Simulation summary

Q: What does DFT (PBEsol) give for intermetallic CrCu3 (space group Pm-3m) (remark: not the ground state; without LO-TO splitting)?
A: The highest zone-center phonon is 264 cm⁻¹.

Task: estimate the r2SCAN meta-GGA result for Cs2SnBrCl3I2 (space group Fmm2) (remark: without LO-TO splitting).
Answer: highest zone-center phonon 278 cm⁻¹

Task: estimate the DFT (PBEsol) result for intermetallic Nb2VRh (space group P4/mmm) (biaxially strained by +3% in the (001) plane) (remark: without LO-TO splitting).
Answer: highest zone-center phonon 267 cm⁻¹

Q: What does DFT (PBEsol) give for ScNbO4 (space group C2/m) (remark: without LO-TO splitting)?
A: The highest zone-center phonon is 850 cm⁻¹.

Q: What does DFT (PBEsol) give for Al7P2As3Sb2 (space group R3m) (remark: without LO-TO splitting)?
A: The highest zone-center phonon is 439 cm⁻¹.

Q: What does r2SCAN meta-GGA give for CaSc2SnO6 (calcium scandium tin oxide) (space group R3) (keeping the CaY2SnO6 lattice) (remark: without LO-TO splitting)?
A: The highest zone-center phonon is 572 cm⁻¹.

Q: What does DFT (PBEsol) give for In4Al3P6Sb (space group Cm) (+4.5% shear, axes [001] and [010]) (remark: without LO-TO splitting)?
A: The highest zone-center phonon is 426 cm⁻¹.

Q: What does DFT (PBEsol) give for Hg2SeTe (space group Pmn21) (remark: without LO-TO splitting)?
A: The highest zone-center phonon is 165 cm⁻¹.